DFT results

crystal & symmetry & system & method & remark & result \\
\hline
hexagonal lanthana & P-3m1 & pair made of Sr replacing La and Al replacing La, charge 0, spin 1/2, about C1 symmetry, nucleus: O with 1 Al at 1.79 Å and 3 La at 2.49 to 3.24 Å, 2.74 Å from the atom with the most spin & hybrid DFT (HSE06) & a lower, rearranged state exists & isotropic ¹⁷O hyperfine coupling a -17.8 MHz; axial ¹⁷O hyperfine coupling b (A∥ = a + 2b) -18.8 MHz; quadrupole coupling eQVzz/h of ¹⁷O 2.09 MHz; field-gradient asymmetry η 0.46; net spin on the atom (in its Voronoi cell) 0.111 electrons; net s spin on the atom (in its PAW sphere) 0.003 electrons \\
gaseous Ni(dmae)2⁺ & - & doublet, cation of: bis(2-dimethylaminoethoxo)nickel & ωB97X-D3(BJ) & - & zero-point energy 8.079 eV \\
silicon (Si) & P6_3/mmc & Si-site Hf substitution at the I3 (T2) fault lying in the (0001) plane, net charge 0, measured from its energy on the bulk site & r²SCAN (VASP) & not checked against measurements; a lower structure may be missing & site energy (1.2 Å from the fault's middle, in hexagonal stacking) 0.322 eV; site energy (2.0 Å from the fault's middle, in cubic stacking) -0.030 eV; site energy (4.3 Å from the fault's middle, in cubic stacking) -0.024 eV; site energy (5.1 Å from the fault's middle, in hexagonal stacking) 0.317 eV; site energy (13.8 Å from the fault's middle, in hexagonal stacking) 0.001 eV \\
clean (10-10) surface of β-Si3N4 & - & surface Si atom (bonded to 3 N, and to Cl of the adsorbate; 0.4 Å above the adsorbate-free surface's top heavy atom) beside reacted SiH2Cl2 (split into ClH2Si (on N) and Cl (on Si)), adsorbed at an areal density of 0.76/nm² & PBEsol ΔSCF on r²SCAN+rVV10 geometries & its lab check passed, but had no case like this; other products may be lower & core-level Si 2p3/2 binding energy (from the vacuum level of the adsorbate-free surface, calibrated to one measured line) 107.95 eV; core-level Si 2p3/2 binding-energy shift (relative to the substrate's own line) 0.68 eV \\
carbon (C) & Fd-3m & substitutional Os, S = 1/2 center, net charge -1, symmetry ~C3v & DD-PBE0 on HSE06 geometries & - & net spin on all the C atoms 0.73 electrons; net spin on all the Os atoms 0.27 electrons \\
Zr at the Rh Σ11 (113) symmetric tilt GB with [1-10] tilt axis (fcc) & - & 0.84 nm² per solute atom & DFT (PBEsol) & only its sign in r2SCAN was checked against measurements & Rice-Wang change in the work of separation per solute atom (negative if embrittling) (solute left where the cleavage finds it) -0.17 eV \\
oxidative addition reaction IrCl3 + HI → IrHCl3I in the gas phase & - & - & ωB97X-D3(BJ) & - & Hirshfeld charge on the Ir in the first reactant 0.28 e; I-H distance (reacting bond in the second reactant) 1.61 Å; I-H Mayer bond order (reacting bond in the second reactant) 0.99; Hirshfeld charge on the I in the second reactant -0.06 e \\
the aqueous cleavage of the Si-F bond of Si(OH)3-F by OH⁻ & - & 1 further explicit water, etchant at 1 mol/L, associative path & ωB97M-V/C-PCM//B3LYP-D4 & this method missed its lab check; with so few waters the barrier may be far off & Gibbs energy barrier at 25 °C (largest rise from the reactants or any minimum reached first) 40.1 kJ/mol; log10 of the Eyring rate per bond in s⁻¹ (25 °C, 1 mol/L of etchant) 5.8 \\